Calculated properties

formula, symmetry, case, method, remark, result
zinc blende GaAs, -, "Sc incorporated on the Ga sublattice (ScGa), neutral charge state", PBEsol (partly with r²SCAN force constants) + T-matrix and Boltzmann transport, "the same calculation in r2SCAN missed its lab check; from a small supercell, whose images affect the defect strongly", phononic thermal conductivity at 300 K with 1 × 10¹⁷ defects per cubic centimeter 35.9 W/m-K; lattice thermal conductivity at 300 K for a defect concentration of 1 × 10¹⁸ cm⁻³ 35.3 W/m-K; κ_lat(300 K) at a defect concentration of 1×10¹⁹ cm⁻³ 31.4 W/m-K; lattice thermal conductivity at 300 K for a defect concentration of 1 × 10²⁰ cm⁻³ 20.6 W/m-K; 300 K lattice thermal conductivity at a defect density of 1E21 cm-3 9.74 W/m-K
rhombohedral ZnInGaO4, "R3m, #160", "Co incorporated on the Ga sublattice (CoGa), ordered structure, neutral charge state, 2 unpaired electrons, defect concentration 1×10²⁰ cm⁻³", HSE06 (partly with r²SCAN force constants) + T-matrix and Boltzmann transport, "the same calculation in r2SCAN missed its lab check; leaves out scattering by the defect's spin or reorientation; the real, disordered material conducts heat much less well", lattice thermal conductivity perpendicular to the c axis at 300 K 27.7 W/m-K; phonon thermal conductivity parallel to the c-axis at T = 300 K 19.5 W/m-K
4H-SiC, "P63mc, #186", "Co incorporated on the C sublattice (CoC), 4H polytype, C k site, charge state -1, off-site Co resembling an interstitial-vacancy pair, free-carrier scattering neglected, directionally averaged", HSE06 (partly with r²SCAN force constants) + T-matrix and Boltzmann transport, "the same calculation in r2SCAN missed its lab check on dopants that give free carriers; the defect's scattering is probably a little low; from a small supercell, whose images affect the defect strongly", phononic thermal conductivity at 300 K with 1 × 10¹⁷ defects per cubic centimeter 468 W/m-K; lattice thermal conductivity at 300 K for a defect concentration of 1 × 10¹⁸ cm⁻³ 441 W/m-K; κ_lat(300 K) at a defect concentration of 1×10¹⁹ cm⁻³ 324 W/m-K; lattice thermal conductivity at 300 K for a defect concentration of 1 × 10²⁰ cm⁻³ 154 W/m-K
β-Ga2O3, -, "W incorporated on the Ga sublattice (WGa), octahedral Ga site, +3 charge state, free-carrier scattering neglected, defect concentration 1×10²⁰ cm⁻³, directionally averaged", PBEsol (partly with r²SCAN force constants) + T-matrix and Boltzmann transport, the same calculation in r2SCAN missed its lab check on dopants that give free carriers; the defect's scattering is probably a little low; the change in the bonds probably reaches beyond the atoms calculated, phonon thermal conductivity kph at 300 K for a Casimir length of 20 nm 4.33 W/m-K; phonon thermal conductivity kph at 300 K for a Casimir length of 100 nm 5.93 W/m-K; phonon thermal conductivity kph at 300 K for a Casimir length of 1000 nm 8.07 W/m-K
alpha-Ge, -, "F in an interstitial position (F(i)), -1 charge state, 1 × 10²⁰ defects per cm³, excluding phonon scattering by free carriers", r²SCAN + T-matrix and Boltzmann transport, this method missed its lab check on dopants that give free carriers, phonon thermal conductivity kph at 300 K for a Casimir length of 20 nm 7.54 W/m-K; phonon thermal conductivity kph at 300 K for a Casimir length of 100 nm 15.6 W/m-K; phonon thermal conductivity kph at 300 K for a Casimir length of 1000 nm 28.4 W/m-K
bixbyite In2O3, Ia-3, "Si on In's site, S6-symmetric In site, charge +1, no free-carrier scattering, 1e20 defects/cm³", r²SCAN + T-matrix and Boltzmann transport, this method missed its lab check on dopants that give free carriers; the defect's scattering is probably a little low, phonon thermal conductivity kph at 300 K for a Casimir length of 20 nm 3.53 W/m-K; phonon thermal conductivity kph at 300 K for a Casimir length of 100 nm 5.85 W/m-K; phonon thermal conductivity kph at 300 K for a Casimir length of 1000 nm 9.85 W/m-K
alpha-Al2O3, R-3c, "Cu on Al's site, neutral, 2 unpaired electrons, averaged over directions", r²SCAN + T-matrix and Boltzmann transport, this method missed its lab check; leaves out scattering by the defect's spin or reorientation, phononic thermal conductivity at 300 K with 1 × 10¹⁷ defects per cubic centimeter 39.5 W/m-K; lattice thermal conductivity at 300 K for a defect concentration of 1 × 10¹⁸ cm⁻³ 39.5 W/m-K; κ_lat(300 K) at a defect concentration of 1×10¹⁹ cm⁻³ 38.9 W/m-K; lattice thermal conductivity at 300 K for a defect concentration of 1 × 10²⁰ cm⁻³ 34.6 W/m-K; 300 K lattice thermal conductivity at a defect density of 1E21 cm-3 22.4 W/m-K
c-Si, -, "Ar in an interstitial position (Ar(i)), 1 × 10²⁰ neutral defects per cubic centimeter", HSE06 (partly with r²SCAN force constants) + T-matrix and Boltzmann transport, the same calculation in r2SCAN missed its lab check, phonon thermal conductivity kph at 300 K for a Casimir length of 20 nm 12.5 W/m-K; phonon thermal conductivity kph at 300 K for a Casimir length of 100 nm 23.5 W/m-K; phonon thermal conductivity kph at 300 K for a Casimir length of 1000 nm 41.4 W/m-K